orthorhombic MgGaAlO4 (space group Imma, orthorhombic), -2.4% uniaxial strain along [100], other dimensions held; PET-OMAD-S (machine-learned potential); energy relative to the unstrained cell: 5.866 meV/atom; uniaxial stress, positive in tension: -8.116 GPa
orthorhombic TiSO5 (space group Pnma, orthorhombic), +1.6% biaxial strain in the (100) plane; PBE; energy relative to the unstrained cell: 2.855 meV/atom; mean in-plane stress, positive in tension: 2.293 GPa
In2GaTe2Se (space group P3m1), -3% biaxial strain in the (0001) plane; PET-OMAD-S (machine-learned potential); energy relative to the unstrained cell: 10.06 meV/atom; mean in-plane stress, positive in tension: -2.053 GPa
orthorhombic Pb2ZrSnO6 (space group Amm2, orthorhombic), +2% biaxial strain in the (001) plane, other dimensions held; MACE-MPA-0 (machine-learned potential); energy relative to the unstrained cell: 10.09 meV/atom; mean in-plane stress, positive in tension: 5.173 GPa
rhombohedral ordered Mg0.5Zn0.5SnO3 (space group R3, rhombohedral), +2% biaxial strain in the (0001) plane, other dimensions held; PBE; energy relative to the unstrained cell: 10.54 meV/atom; mean in-plane stress, positive in tension: 7.238 GPa
monoclinic RuCo5 (space group P2/m, monoclinic), -1% uniaxial strain along [010]; SevenNet-0 (machine-learned potential); energy relative to the unstrained cell: 0.476 meV/atom; uniaxial stress, positive in tension: -1.393 GPa
VSnSe4, sheet, +0.8% biaxial strain in its plane; SevenNet-0 (machine-learned potential); energy relative to the unstrained cell: 0.742 meV/atom; mean in-plane stress, positive in tension: 0.361 N/m
CrTe2, sheet, +4% uniaxial strain in its plane, at right angles to a shortest lattice vector, other dimensions held; CHGNet 0.3.0 (machine-learned potential); energy relative to the unstrained cell: 2.531 meV/atom; uniaxial stress, positive in tension: 0.488 N/m
In5Ga3P3Sb5 (space group Pm), +1.2% biaxial strain in the (100) plane; r²SCAN; energy relative to the unstrained cell: 2.112 meV/atom; mean in-plane stress, positive in tension: 1.029 GPa
zinc-blende BeSe, -1% uniaxial strain along [110]; PBEsol; energy relative to the unstrained cell: 0.776 meV/atom; uniaxial stress, positive in tension: -1.411 GPa
Ag2CuSn (space group Pmm2), +2% uniaxial strain along [010], other dimensions held; SevenNet-l3i5 (machine-learned potential); energy relative to the unstrained cell: 1.964 meV/atom; uniaxial stress, positive in tension: 1.693 GPa
monoclinic WTi2VO8 (space group C2/m, monoclinic), +1% biaxial strain in the (010) plane; PET-OMat-S (machine-learned potential); energy relative to the unstrained cell: 1.990 meV/atom; mean in-plane stress, positive in tension: 2.639 GPa
orthorhombic HfV3O8 (space group Pmmm, orthorhombic), +4.5% biaxial strain in the (001) plane; MACE-MPA-0 (machine-learned potential); energy relative to the unstrained cell: 62.49 meV/atom; mean in-plane stress, positive in tension: 18.72 GPa
PtO2, sheet, -1.6% biaxial strain in its plane; PBEsol; energy relative to the unstrained cell: 8.946 meV/atom; mean in-plane stress, positive in tension: -3.025 N/m
monoclinic ordered Si0.5Ge0.5O2 (space group P21/c, monoclinic), +2.25% biaxial strain in the (001) plane, other dimensions held; rigid-ion Morse (force field); energy relative to the unstrained cell: 16.13 meV/atom; mean in-plane stress, positive in tension: 11.96 GPa
GaAlN2 (space group P3m1), +3% uniaxial strain along [0001]; PBEsol; energy relative to the unstrained cell: 10.39 meV/atom; uniaxial stress, positive in tension: 10.37 GPa
InN, +1.6% biaxial strain in the (0001) plane; GFN1-xTB (tight binding); energy relative to the unstrained cell: 3.623 meV/atom; mean in-plane stress, positive in tension: 2.044 GPa
wurtzite AlAs (space group P63mc), -3% biaxial strain in the (0001) plane; LDA; energy relative to the unstrained cell: 22.53 meV/atom; mean in-plane stress, positive in tension: -5.481 GPa
tetragonal Fe6CoPt (space group P4/mmm, tetragonal), -3% uniaxial strain along [110], other dimensions held; MACE-MPA-0 (machine-learned potential); energy relative to the unstrained cell: 9.800 meV/atom; uniaxial stress, positive in tension: -8.690 GPa
TiO2 (space group Fd-3m), -0.75% biaxial strain in the (110) plane; Buckingham (force field); energy relative to the unstrained cell: 0.616 meV/atom; mean in-plane stress, positive in tension: -0.507 GPa
rhombohedral LiCuBi2S6 (space group R3, rhombohedral), +1.2% biaxial strain in the (0001) plane; MACE-MPA-0 (machine-learned potential); energy relative to the unstrained cell: 1.385 meV/atom; mean in-plane stress, positive in tension: 0.834 GPa
hexagonal HfSiC2 (space group P63mc, hexagonal), +1.6% biaxial strain in the (0001) plane; SevenNet-0 (machine-learned potential); energy relative to the unstrained cell: 5.457 meV/atom; mean in-plane stress, positive in tension: 4.150 GPa
cubic ordered Si0.125Ge0.875 (space group P-43m, cubic), -2% biaxial strain in the (110) plane; MACE-MPA-0 (machine-learned potential); energy relative to the unstrained cell: 9.265 meV/atom; mean in-plane stress, positive in tension: -3.320 GPa
tetragonal Fe (space group I4/mmm, tetragonal), -1% biaxial strain in the (001) plane; MACE-MPA-0 (machine-learned potential) (remark: doubtful); energy relative to the unstrained cell: 0.851 meV/atom; mean in-plane stress, positive in tension: -1.454 GPa
Na2HCl (space group R-3m), +3% biaxial strain in the (0001) plane, other dimensions held; LDA; energy relative to the unstrained cell: 5.932 meV/atom; mean in-plane stress, positive in tension: 1.722 GPa
rhombohedral BiAlO3 (space group R3m, rhombohedral), -2% biaxial strain in the (0001) plane; PET-MAD-S 1.6 (machine-learned potential); energy relative to the unstrained cell: 11.20 meV/atom; mean in-plane stress, positive in tension: -8.425 GPa
VW3MoC4N (space group Cm), +1.5% uniaxial strain along [100]; MACE-MPA-0 (machine-learned potential); energy relative to the unstrained cell: 3.599 meV/atom; uniaxial stress, positive in tension: 7.649 GPa
monoclinic PdNi3Ge2Si2 (space group Pm, monoclinic), +0.8% biaxial strain in the (100) plane; PBEsol (remark: doubtful); energy relative to the unstrained cell: 1.282 meV/atom
CePdGa6 (space group P4/mmm), -3% biaxial strain in the (100) plane, other dimensions held; r²SCAN; energy relative to the unstrained cell: 25.22 meV/atom; mean in-plane stress, positive in tension: -7.750 GPa
monoclinic Sc2In3GaN6 (space group Cm, monoclinic), -1.2% biaxial strain in the (001) plane; PET-MAD-S 1.6 (machine-learned potential); energy relative to the unstrained cell: 3.858 meV/atom; mean in-plane stress, positive in tension: -4.498 GPa
tetragonal PbTiN2 (space group P4/nmm, tetragonal), -1.2% biaxial strain in the (100) plane; PET-OMAD-S (machine-learned potential); energy relative to the unstrained cell: 2.373 meV/atom; mean in-plane stress, positive in tension: -2.297 GPa
tetragonal YInN2 (space group P4/nmm, tetragonal), -1.6% uniaxial strain along [110]; PET-MAD-S 1.6+D3(BJ) (machine-learned potential); energy relative to the unstrained cell: 2.718 meV/atom; uniaxial stress, positive in tension: -4.163 GPa